Computed values

[AMSET without the carriers' screening of phonons (r2SCAN's bands fitted to HSE06's, with spin-orbit coupling)] SnGeTe2 in Cc: Seebeck coefficient with 10¹⁹ holes per cm³ at 900 K by AMSET = 383 μV/K, rate at which polar phonons scatter holes in the pure crystal at 900 K = 71.5 per ps, share of polar phonons in the pure crystal's scattering of holes at 900 K = 57 %, conductivity with 10¹⁹ holes per cm³ at 900 K by AMSET = 87 S/cm